DFT results

Ru2Si (space group Pnma), nickel-on-silicon substitution, substituted fraction x = 1/8 by r²SCAN => lattice constant a 5.216 Å, unit cell dimension b 4.005 Å, lattice parameter c 7.431 Å, mean dopant–neighbour distance over the 10 closest atoms 2.566 Å, change in average atomic volume -0.360 %